First-principles data

We ran GGA-PBEsol on a palladium-for-platinum substitution in L12 MnPt3 (space group Pm-3m) (1 out of 24) and found that its density of states within about 0.4 eV of the Fermi level is 0.878 states/eV per atom, its spin polarisation near the Fermi level is 37.91 %, its net spin moment of the cell is 33.44 μB and its largest spin moment on one atom is 3.784 μB.
We ran r²SCAN on a zinc-for-indium substitution (site 2 of 2) in BaIrIn2 (space group R3m) (1 out of 16) and found that its lattice constant a is 4.684 Å, its lattice constant c is 17.86 Å, its mean distance from the doped site to its 6 nearest neighbours is 2.773 Å and its change in volume per atom is -0.909 %.
We ran HSE12s on the (11-20) surface of Hf2PtNiSi2 (space group R3m) (6.3 Å film) (remark: doubtful: it includes the strain energy of another functional's geometry) and found that its surface energy is 2.39 J/m2.
We ran r2SCAN+D4 on the (001) facet of CsI2Br (cesium bromodiiodide) (space group Pnma) (slab thickness = 14.5 Å) and found that its surface energy is 0.15 J/m2.
When a manganese-for-lead substitution in PbSe2 (lead diselenide) (space group I4/mcm) (1 out of 8) is calculated with BLYP, the net spin moment of the cell is 5 μB and the largest spin moment on one atom is 4.359 μB.
When a tin-for-niobium substitution (6-fold site) in Ba5Nb4O15 (space group P-3m1) (1 out of 4) is calculated with N12, the net spin moment of the cell is 0.999 μB and the largest spin moment on one atom is 0.174 μB.
When a neutral O vacancy (site 1 of 2) in Li2PdTeO6 (space group R3) (40-atom cell, from the pure elements) is calculated with r²SCAN, the defect formation energy is 2.48 eV.
When Ti5MoCu2 (space group I4/mmm) is calculated with EAM (force field), the shear modulus (Hill average) is 44.94 GPa, the Young's modulus (Hill average) is 119.7 GPa, the elastic constant C11 is 198.7 GPa, the elastic constant C12 is 49.14 GPa, the elastic constant C13 is 106.3 GPa and the elastic constant C33 is 144.6 GPa.